| formula | symmetry | case | theory | remark | result |
|---|---|---|---|---|---|
| Ta3Pd2 | I4/mmm | biaxial ε∥ = +1%, (001) plane | HSE06 | - | density of electronic states g(E) within roughly 0.2 eV on either side of the Fermi level 0.539 states/eV per atom; ⟨σ∥⟩ (tension positive) 2.925 GPa |
| TiHfGa6 | P4/mmm | in the unit cell of ScHfGa6 | r2SCAN | doubtful | density of electronic states g(E) within roughly 0.2 eV on either side of the Fermi level 0.520 states/eV per atom |